DFT results

Hf4ZrIn [C2/m] by r²SCAN => electrons per atom (filled shells, In 5p) 2.5, band centre from the Fermi level (filled shells, In 5p) -2.59 eV
triclinic AuO$_{8}$RbSe$_{2}$ [No. 2] by r²SCAN => hole mass (at 21° from a) 1.9 m_e, hole mass (at 9° from [10−1]) 4.0 m_e, hole mass (at 16° from the normal to the ac plane) 9.7 m_e